Calculated properties

With r2SCAN, we obtain for Mn24Ni5 [C2] a Mn–Mn nearest-neighbor distance of 2.24 angstrom and a nearest-neighbour Mn–Ni distance of 2.54 angstrom.

Calculations on GdFeSi [P4/nmm] with r2SCAN yield a principal component of the electric field gradient at the silicon site of 0.07 ×10²¹ V/m² and an asymmetry parameter of the electric field gradient at Si of 0.00.

With r2SCAN+rVV10, we obtain for ScThI6 [P-31m] an average net Bader charge per Sc atom of 1.57 e, an average net Bader charge per Th atom of 2.10 e and an average net Bader charge per I atom of -0.61 e.

Calculations on YCoAl [No. 62] with r2SCAN yield an average volume per atom of 17.9 Å³/atom.